Task: estimate the r2SCAN meta-GGA result for Sc8CS4 (R-3m).
Answer: states at the Fermi level per eV per atom of its element (Sc 3d) 0.61, states at the Fermi level per eV per atom of its element (C 2p) 0.065 and states at the Fermi level per eV per atom of its element (S 3p) 0.026

Q: What does r2SCAN meta-GGA give for Pd6Cu2Au (Fmmm)?
A: The states at the Fermi level per eV per atom of its element (Pd 4d) is 1.09, the states at the Fermi level per eV per atom of its element (Cu 3d) is 0.27 and the states at the Fermi level per eV per atom of its element (Au 5d) is 0.43.

Task: estimate the r2SCAN+rVV10 result for InY6Te5 (C2/m).
Answer: states at the Fermi level per eV per atom of its element (Y 4d) 0.68, states at the Fermi level per eV per atom of its element (In 5s) 0.005, states at the Fermi level per eV per atom of its element (In 5p) 0.19, states at the Fermi level per eV per atom of its element (Te 5s) 0.005 and states at the Fermi level per eV per atom of its element (Te 5p) 0.071

Q: What does r2SCAN meta-GGA give for Zr2Hf2O (P4/mmm)?
A: The states at the Fermi level per eV per atom of its element (Hf 5d) is 0.75, the states at the Fermi level per eV per atom of its element (Zr 4d) is 0.60 and the states at the Fermi level per eV per atom of its element (O 2p) is 0.029.

Task: estimate the r2SCAN meta-GGA result for Eu2NiPdGa4 (Amm2).
Answer: states at the Fermi level per eV per atom of its element (Eu 5d) 0.50, states at the Fermi level per eV per atom of its element (Eu 4f) 0.89, states at the Fermi level per eV per atom of its element (Ni 3d) 0.43, states at the Fermi level per eV per atom of its element (Pd 4d) 0.17, states at the Fermi level per eV per atom of its element (Ga 4s) 0.044 and states at the Fermi level per eV per atom of its element (Ga 4p) 0.41

Task: estimate the r2SCAN meta-GGA result for BiRh4La2Sb3 (P-4m2).
Answer: states at the Fermi level per eV per atom of its element (La 5d) 0.62, states at the Fermi level per eV per atom of its element (La 4f) 0.11, states at the Fermi level per eV per atom of its element (Rh 4d) 0.57, states at the Fermi level per eV per atom of its element (Bi 6s) 0.068, states at the Fermi level per eV per atom of its element (Bi 6p) 0.21 and states at the Fermi level per eV per atom of its element (Sb 5s) 0.030

Q: What does r2SCAN+rVV10 give for SnY4Sb2 (I-42d)?
A: The states at the Fermi level per eV per atom of its element (Y 4d) is 0.69, the states at the Fermi level per eV per atom of its element (Sn 5s) is 0.007, the states at the Fermi level per eV per atom of its element (Sn 5p) is 0.13, the states at the Fermi level per eV per atom of its element (Sb 5s) is 0.008 and the states at the Fermi level per eV per atom of its element (Sb 5p) is 0.091.

Q: What does r2SCAN meta-GGA give for GaAgAu2 (P4/mmm)?
A: The states at the Fermi level per eV per atom of its element (Au 5d) is 0.099, the states at the Fermi level per eV per atom of its element (Ag 4d) is 0.047, the states at the Fermi level per eV per atom of its element (Ga 4s) is 0.26 and the states at the Fermi level per eV per atom of its element (Ga 4p) is 0.26.